{"compound": "wurtzite-derived ZnTiN2", "method": "r²SCAN", "formation energy [eV per atom]": -1.06}
{"compound": "PbPa15N16", "space_group": "No. 229", "system": "no spin", "method": "r²SCAN", "formation energy [eV per atom]": -1.62}
{"compound": "marcasite-type RuN2", "system": "isolated Mn solute atom", "method": "r²SCAN", "heat of solution of Mn [eV]": -1.15, "heat of solution of Mn at saturation [eV]": 0.02, "change of volume by one atom of Mn [Å³]": -1.0}
{"compound": "InGeSe", "space_group": "No. 166", "method": "the study of doping limits (r2SCAN+rVV10, against HSE06's band edges)", "n-type doping limit below the conduction-band bottom [eV]": -0.64, "p-type doping limit above the valence-band top [eV]": -0.57, "lower doping limit [eV]": -0.64}
{"compound": "Ag3InF7", "space_group": "No. 15", "method": "r2SCAN+rVV10", "largest atomic moment [μB]": 0.48, "magnetisation [T]": 0.00, "lead of parallel spins over the best other order [meV per magnetic atom]": -19}
{"compound": "LuCoC2", "space_group": "No. 38", "method": "r²SCAN", "density [g/cm³]": 9.50, "energy above competing phases [meV/atom]": -51, "cohesive energy [eV/atom]": 6.44, "states at Fermi level [per eV per atom]": 0.38}
{"compound": "Sc2ZnN(001) surface", "space_group": "No. 63", "method": "r²SCAN", "surface energy [J/m²]": 1.48}
{"compound": "ZrPtSi", "space_group": "No. 62", "method": "GGA-PBEsol", "shear modulus [GPa]": 110, "Young's modulus [GPa]": 279}
{"compound": "kieserite-type NiSeO4·H2O", "method": "r2SCAN+U", "volume [Å³ per atom]": 10.4}
{"compound": "Ag3Sn2Si3P6", "space_group": "I-43m", "method": "r²SCAN", "shear modulus [GPa]": 39, "Young's modulus [GPa]": 100}
{"compound": "TmHg", "space_group": "No. 221", "method": "r²SCAN", "bulk modulus [GPa]": 80}
{"compound": "Zn8CrTa15N32(100) surface", "space_group": "No. 1", "method": "r²SCAN", "surface energy [J/m²]": 1.44}
{"compound": "YTaB4", "space_group": "No. 191", "method": "a learned potential, quasi-harmonic to first order, on a structure that the potential relaxed and DFT didn't", "thermal expansion along c at 300 K by a learned potential [10⁻⁶/K]": 7.2}
{"compound": "AuAlSe2", "space_group": "No. 84", "method": "HSE", "calculated least direct gap [eV]": 3.91}
{"compound": "BaPd3Zn2", "space_group": "P6/mmm", "system": "(20-21) surface", "method": "r²SCAN", "work function [eV]": 3.24}
{"compound": "Mg5VO6", "space_group": "No. 12", "method": "HSE", "volume [Å³ per atom]": 9.4}